Simulation summary

Formula, Symmetry, Case, Method, Remark, Result
Y-doped polar orthorhombic Hf0.5Zr0.5O2 (Pca2₁) with Y on 12.5% of cation sites and charge-compensating vacancies on 3.12% of O sites, -, "(001) layer, +2% biaxial strain, one quasi-random Hf14Zr14Y4O62 structure, lowest polarization-inversion path found with no constraint on the path, 32 formula units", HSE06 on r2SCAN+rVV10 geometries, -, calculated bandgap (at the transition state) 5.46 eV
Si(001)-2×1 surface without adsorbates, -, "band of the symmetric Si-H stretch of SiH2 bonded to Si (one mode per cell) at the reacting site after the step Si2H6(g) → Si2H5* + H* (at the two atoms of one dimer (bare Si and bare Si)), simulation cell of 2.4 nm²", r2SCAN+rVV10, not checked against measurements; the product may have lower forms, per-cell infrared absorption intensity for light polarized normal to the surface 4.6 km/mol
aqueous Si–Si hydrolysis of the silicon model cluster Si(SiH3)(OH)2–SiH3, -, "model with 6 extra explicit waters, reacting associatively in pure water", ωB97M-V/SMD//B3LYP-D4, this method missed its lab check; the change with temperature is unreliable, Gibbs energy of activation at 80 °C taken as the largest increase from the reactants or any preceding minimum 93.7 kJ mol⁻¹; log10(k_Eyring/s⁻¹) per bond at 80 °C in pure water -1.0; Gibbs energy of activation at 160 °C taken as the largest increase from the reactants or any preceding minimum 109.6 kJ mol⁻¹; log10(k_Eyring/s⁻¹) per bond at 160 °C in pure water -0.3
reaction ZrCpCl3* → ZrCl3* + (Cp)* on Al-terminated D023-ZrAl3(110), -, -, optB88-vdW//rev-vdW-DF2, the same calculation in rev-vdW-DF2 missed its lab check; DFT didn't follow the whole path, "intrinsic activation energy of the surface step, from the adsorbed reactant 1.25 eV; transition-state energy relative to the gas-phase reactant -0.41 eV"
amorphous Ga2O3, -, "O atom (bonded to 3 Ga; 3.50 Å from the defect) at interstitial H (charge -1; as a hydroxyl; nearest metals Ga at 2.4 Å, Ga at 2.5 Å, Ga at 2.7 Å, Ga at 2.9 Å and Ga at 3.2 Å)", HSE06 on r2SCAN geometries, such values missed their lab check; a learned potential made the glass; metals trap two of the electrons; includes a lasting rearrangement of the glass, ¹⁷O quadrupole coupling constant (C_Q) 5.98 MHz
clean monoclinic ZrO2(001), -, "ordered monolayer of the carboxylic acid C11H5F17O2 (R-COOH → RCOO* + H*, R = 1H,1H,2H,2H-perfluorodecyl, H* on a surface anion), grafting density 3.73 molecules/nm², 1 per simulation cell", rev-vdW-DF2, this kind of calculation missed its lab check; includes a rearrangement of the surface, "monolayer thickness (top atom of the uncoated surface to top atom of the molecules, excluding H) 14.4 Å"
zirconium disilicide (ZrSi2), "Cmcm, orthorhombic", "phosphorus hopping between interstitial positions, in its stable configuration P displaces Si and occupies its site, along [100], where diffusion is fastest, PH3 and H2 partial pressures of 1 bar each, dilute limit assumed, compound formation neglected", PBEsol + harmonic transition-state theory on rescaled r2SCAN geometries and vibrations, "not checked against measurements; one saddle of the network is mostly a move of host atoms, with an assumed prefactor; a lower path may have been missed", log₁₀ of the permeability Φ (atoms m⁻¹ s⁻¹) at 100 °C -27.6; log₁₀ of the permeability Φ (atoms m⁻¹ s⁻¹) at 400 °C -5.1; log₁₀ of the permeability Φ (atoms m⁻¹ s⁻¹) at 800 °C 5.6
diamond-cubic Ge, Fd-3m, "Sn on Ge's site next to interstitial Li, at the measured lattice, charge +1, atom: Ge with 3 Ge at 2.43 to 2.47 Å, 1 Li at 2.56 Å and 1 Sn at 2.63 Å, 2.6 Å from the defect", PBEsol ΔSCF on r2SCAN geometries, such values missed their lab check; one k-point can split like atoms by about 0.3 eV, Ge 2p core-level shift (CLS) referenced to the ideal bulk crystal 0.23 eV
WOF4(g) + 5 SiH2I2(g) → WSi2(s) + 2 SiF2(g) + SiO(g) + 10 HI(g), -, -, CCSD(T) with measured sublimation enthalpies and rev-vdW-DF2's formation energy of the solid, -, ΔH(298 K) of reaction 5.45 eV
rutile-type TiO2 with 2 substitutional Y on the Ti sublattice and 1 vacancy on the O sublattice per 8-formula-unit cell, -, "lowest arrangement found, (110) film clamped to the lattice of SnO2, space group Imm2, the ideal rutile cell's axes a ≤ b", LDA, not checked against measurements; for one orientation of the dopants; the film keeps a shear from its dopants' order; undoped rutile TiO2 comes out much too soft; includes local shifts around the defects, ionic polarization calculated from formal charges 10.2 μC/cm²
post-reactive complex in the gas-phase reaction of YCl3 with HI to give YCl2I and HCl, -, S = 0, ωB97X-D3(BJ), -, ΔS with respect to the free reactants at 298 K and 1 bar -124.0 J/(mol K); sum of Hirshfeld charges on the atoms of the first reactant 0.08 e
aqueous-phase scission of the silicon–germanium bond in SiH2(GeH3)-GeH3 (a molecular model for SiGe) by the F⁻ ion, -, "no added explicit waters, c(etchant) = 1 mol dm⁻³, via an associative pathway", PBE0-D3(BJ)/SMD//B3LYP-D4, "this method missed its lab check; the change with temperature is unreliable; rough, as its top isn't a saddle; with so few waters the barrier may be far off; ωB97M-V's barriers for Ge and SiGe are far above those from measured etch rates", log10 of the Eyring rate constant per bond (s⁻¹) at 80 °C and 1 M etchant 7.6
hafnia (HfO2), "Pca2_1, orthorhombic", "strontium substitutional on hafnium (Sr_Hf), spin magnetic moments of 1 and 0 μB in charge states +1 and 0, respectively", HSE06, the same atoms are lower as another defect; from an extrapolated curve; such values missed their lab check, "E_rel (q = +1, from the q = 0 geometry) 1.14 eV; Huang–Rhys factor in charge state +1, starting from the geometry of charge state 0 33"
α-cristobalite SiO2(101) surface with 4.9 single silanol groups per nm², -, "band of the O-H stretch of weakly hydrogen-bonded OH bonded to Si (the lower in wavenumber of 2 such; one mode per cell) at the reacting site after the step Mg-O-H* + HfCl4 → Mg-O-HfCl3* + HCl (earlier: MgCp2 binds at O-H and loses Cp as CpH, then H2O replaces the grafted group's Cp with OH, releasing CpH), simulation cell of 1.6 nm²", PBEsol, such values missed their lab check in r2SCAN+rVV10; the product may have lower forms, harmonic normal-mode frequency 3495 cm⁻¹
zinc-blende InP, F-43m, "O on P's site next to a vacancy of In, charge -1, spin 1/2, about Cs symmetry, nucleus: In with 4 P at 2.54 to 2.58 Å, 2.55 Å from the atom with the most spin, mean of 2 alike", r2SCAN on HSE06 geometries, the isotropic part lacks core polarization; in a test radical the isotropic part was over 25% off the all-electron value, indium-115 isotropic HFC constant -85.5 MHz; ¹¹⁵In dipolar hyperfine coupling T (A∥ = A_iso + 2T) 1.75 MHz
reaction Ni(dmap)2* → Ni(CH3N(CH3)CH2C(CH3)O)(dmap)* + H* on Al/Ni-terminated NiAl(110) precovered with 7.3 CH3 per nm², -, "1.64 nm² cell, dmap: 1-dimethylamino-2-propoxide", optB88-vdW//rev-vdW-DF2, the same calculation in rev-vdW-DF2 missed its lab check on clean surfaces' barriers, "intrinsic activation energy of the surface step, from the adsorbed reactant 1.58 eV; transition-state energy relative to the gas-phase reactant 0.50 eV"
NbAs, I41md, "free-standing 0.69 nm thick (100) film, 4 atomic layers, with 2.4 N atoms/nm² adsorbed in an ordered layer on the top face, 300 K, current along [010]", PBEsol + non-self-consistent spin-orbit coupling on rescaled r2SCAN geometries, "not checked against measurements; functionals differ widely on its moments; run without spin, though it may be magnetic", ballistic electrical conductance per unit width with a rigid -0.2 eV shift of the Fermi level 2.95 G₀/nm; ballistic electrical conductance per unit width with a rigid -0.1 eV shift of the Fermi level 3.11 G₀/nm; ballistic electrical conductance per unit width with a rigid +0.1 eV shift of the Fermi level 1.53 G₀/nm; ballistic electrical conductance per unit width with a rigid +0.2 eV shift of the Fermi level 1.72 G₀/nm
fivefold site of ScF3(100), -, "reaction Sc(dmae)3* → Sc vacancy + Sc(dmae)3(g) (dmae = 2-dimethylaminoethoxide) at a top Sc atom (originally bonded to 5 F), cell area 1.62 nm²", r2SCAN+rVV10, not checked against measurements; crowded by its periodic images; includes a rearrangement of the surface; the vacancy's form may be peculiar to r2SCAN+rVV10, energy cost of releasing the etch product from the surface into the gas phase 6.91 eV
aqueous cleavage of the Si-Si bond of SiH(NH2)2-SiH3 (a cluster model of silicon-rich nitride) by F⁻, -, "plus 3 explicit H2O, etchant conc. 1 M, proceeding associatively", r2SCAN-D4/SMD//B3LYP-D4, this method missed its lab check, "G_rel of the product complex (25 °C, reference: infinitely separated reactants) -81.8 kJ mol⁻¹"
bare GaP (001) slab with a mixed-dimer 2×4 reconstruction, -, "reaction Ga(C2H5)3(g) → Ga(C2H5)2* + C2H5* (dissociative adsorption; Ga(C2H5)2 goes to the P atom and C2H5 to the Ga atom) at the two atoms of one dimer (bare Ga and bare P), surface supercell of 2.36 nm²", ωB97M-V//r2SCAN+rVV10, r2SCAN+rVV10 missed its lab check on barriers, "surface reaction barrier from the adsorbed reactant, E_act 0.54 eV; apparent activation energy (TS relative to the separated reactants) -0.59 eV; reverse activation energy 1.01 eV; overall activation energy, largest rise from any state to a later one 0.54 eV"
amorphous Na2Si2O5, -, "reaction Si-O + HF → Si-F + H-O of one molecule with one Si-O bond, at one 1.57 Å bond picked for a low transition state, with the attacked Si bonded to 4 O, and the leaving O to 1 Si and 3 Na at angles of 99°, 101° and 116° to the bond, in the product", r2SCAN+rVV10, a learned potential made the glass; other bonds change too; the molecule falls apart with no barrier; the attacked bond doesn't fully break, partial charge of the attacked silicon from Bader analysis 3.28 e; Bader charge on the leaving O atom -1.52 e; Bader charge on the F atom of the molecule -0.89 e; atoms-in-molecules (AIM) net charge of the transferred hydrogen 0.66 e
amorphous InGaO_x (In/Ga = 1/2), -, "In atom (bonded to 7 O at 2.16 to 2.32 Å), defect-free quenched configuration #6", r²SCAN, "such values missed their lab check, which had only other elements; a learned potential made the glass", ¹¹⁵In C_Q -69 MHz; electric field gradient asymmetry parameter 0.44
"hydroxylated rutile SnO2(110), with 4.7 terminal OH and 4.7 bridging OH per nm²", -, "C atom (in C2H5O; bonded to 3 H and C) of the adsorbed product of the step OH* + EtOH → OEt* + H2O, coverage 0.78 per nm²", r2SCAN+rVV10, the product may have lower forms, "C-H bond distance 1.09 Å; r(C-C) 1.51 Å; height along the surface normal, measured from the adsorbate-free slab's topmost heavy atom 1.8 Å"
5-layer stack of InSe in AbbA BccB CaaC BccB CaaC stacking, -, "stacking listed bottom to top, anions in uppercase", rev-vdW-DF2, not checked against measurements, "V_2 − V_1 (mean electrostatic potential at each layer's atoms, layers numbered from the bottom) 13.0 mV; V_3 − V_2 (mean electrostatic potential at each layer's atoms, layers numbered from the bottom) -5.6 mV; V_4 − V_3 (mean electrostatic potential at each layer's atoms, layers numbered from the bottom) 10.9 mV; V_5 − V_4 (mean electrostatic potential at each layer's atoms, layers numbered from the bottom) -31.5 mV"